Calculated properties

monoclinic Mo₂P₄TaW (space group Cm, monoclinic), +2% biaxial strain in the (100) plane
functional: PBE
density of states N(E) averaged over approximately EF ± 0.2 eV: 0.541 states/eV per atom
strain energy: 16.03 meV/atom
mean in-plane stress σ∥ (positive = tensile): 8.368 GPa

monoclinic Ag₃AuSn₄ (space group C2/m, monoclinic)
functional: PBEsol
density of states N(E) averaged over approximately EF ± 0.2 eV: 0.359 states/eV per atom

hexagonal OZr₃ (space group P6₃22, hexagonal), -1.5% uniaxial strain along [11-20], other dimensions held
functional: PBE
density of states N(E) averaged over approximately EF ± 0.2 eV: 0.698 states/eV per atom
strain energy: 2.541 meV/atom
tension-positive uniaxial stress: -3.065 GPa

orthorhombic Cu₃Mn (space group Cmmm, orthorhombic)
functional: PW91
remark: not the ground state
density of states N(E) averaged over approximately EF ± 0.2 eV: 0.464 states/eV per atom
mean Fermi velocity ⟨vF⟩: 4.378 10⁵ m/s
spin polarisation of the electronic states near the Fermi level: -30.87 %
maximum spin magnetic moment on a single atom: 3.251 μB

HfTaC2 (space group P4/mmm), at 5 GPa
functional: PBEsol
density of states N(E) averaged over approximately EF ± 0.2 eV: 0.270 states/eV per atom

tetragonal Al₂LuO₆Ti (space group P4/mmm, tetragonal), at 6 GPa
functional: PBEsol
density of states N(E) averaged over approximately EF ± 0.2 eV: 0.289 states/eV per atom
spin polarisation of the electronic states near the Fermi level: 99.84 %
maximum spin magnetic moment on a single atom: 0.877 μB

monoclinic GePd₄Si₃ (space group Pm, monoclinic)
functional: r²SCAN+rVV10
density of states N(E) averaged over approximately EF ± 0.2 eV: 0.230 states/eV per atom

BrC₂IY₂, 2D slab, +1% uniaxial strain along a shortest lattice vector
functional: PBE
density of states N(E) averaged over approximately EF ± 0.2 eV: 0.306 states/eV per atom
strain energy: 0.429 meV/atom
uniaxial stress as force per unit width (positive for tension): 0.968 N/m

TiMoSi4 (space group Amm2)
functional: PBEsol
density of states N(E) averaged over approximately EF ± 0.2 eV: 0.614 states/eV per atom

PdCo3 (space group R-3m), -2.25% biaxial strain in the (0001) plane, other dimensions held
functional: PBE
density of states N(E) averaged over approximately EF ± 0.2 eV: 1.108 states/eV per atom
mean Fermi velocity ⟨vF⟩: 3.009 10⁵ m/s
spin polarisation of the electronic states near the Fermi level: -70.26 %
maximum spin magnetic moment on a single atom: 1.736 μB
strain energy: 19.46 meV/atom
mean in-plane stress σ∥ (positive = tensile): -12.29 GPa

hexagonal MoRu (space group P6̄m2, hexagonal), +1.6% biaxial strain in the (0001) plane, other dimensions held
functional: TPSS
density of states N(E) averaged over approximately EF ± 0.2 eV: 0.964 states/eV per atom
mean Fermi velocity ⟨vF⟩: 4.756 10⁵ m/s

Hf2ZrTi2N5 (space group Imm2), +1.6% biaxial strain in the (100) plane
functional: LAK
density of states N(E) averaged over approximately EF ± 0.2 eV: 0.397 states/eV per atom

MoReS₄, 2D slab, +1.5% biaxial strain in its plane
functional: PBEsol
density of states N(E) averaged over approximately EF ± 0.2 eV: 0.581 states/eV per atom
strain energy: 4.851 meV/atom
avg. in-plane σ2D (tension > 0): 1.809 N/m

rhombohedral CN₄Ta₅ (space group R3̄m, rhombohedral), at 4.5 GPa
functional: revPBE
density of states N(E) averaged over approximately EF ± 0.2 eV: 0.370 states/eV per atom

orthorhombic GeSiTaTi (space group Pmm2, orthorhombic), +2% uniaxial strain along [010]
functional: r²SCAN+rVV10
density of states N(E) averaged over approximately EF ± 0.2 eV: 0.472 states/eV per atom

tetragonal Pd₅SeZn (space group P4/mmm, tetragonal), on the lattice of Pd5CdSe
functional: PBE
density of states N(E) averaged over approximately EF ± 0.2 eV: 0.282 states/eV per atom

rhombohedral AgCu₂Ni (space group R3m, rhombohedral)
functional: PBE
density of states N(E) averaged over approximately EF ± 0.2 eV: 0.547 states/eV per atom
mean Fermi velocity ⟨vF⟩: 5.306 10⁵ m/s

alpha-SnO (space group P4/nmm), -1.6% biaxial strain in the (100) plane
functional: PBE+D3(BJ)
density of states N(E) averaged over approximately EF ± 0.2 eV: 0.043 states/eV per atom
strain energy: 1.253 meV/atom
mean in-plane stress σ∥ (positive = tensile): -0.556 GPa

AuBiH4 (space group Cmmm)
functional: optB88-vdW
density of states N(E) averaged over approximately EF ± 0.2 eV: 0.223 states/eV per atom

L10 GaMn (space group P4/mmm, tetragonal)
functional: r²SCAN+rVV10
density of states N(E) averaged over approximately EF ± 0.2 eV: 0.460 states/eV per atom
mean Fermi velocity ⟨vF⟩: 5.489 10⁵ m/s
spin polarisation of the electronic states near the Fermi level: -27.02 %
maximum spin magnetic moment on a single atom: 2.993 μB

HfPtS₂Te₂, 2D slab, +1% uniaxial strain in its plane, at right angles to a shortest lattice vector
functional: optB86b-vdW
density of states N(E) averaged over approximately EF ± 0.2 eV: 0.273 states/eV per atom
strain energy: 0.251 meV/atom
uniaxial stress as force per unit width (positive for tension): 0.368 N/m

α-MoSi2 (space group I4/mmm), -1% biaxial strain in the (110) plane
functional: optB86b-vdW
density of states N(E) averaged over approximately EF ± 0.2 eV: 0.082 states/eV per atom

orthorhombic HfN₅Zr₄ (space group Immm, orthorhombic), at 4 GPa
functional: optB88-vdW
density of states N(E) averaged over approximately EF ± 0.2 eV: 0.312 states/eV per atom

tetragonal Hf₄N₃ (space group I4/mmm, tetragonal), +1.5% uniaxial strain along [001]
functional: PBEsol
density of states N(E) averaged over approximately EF ± 0.2 eV: 0.418 states/eV per atom
strain energy: 2.990 meV/atom
tension-positive uniaxial stress: 5.231 GPa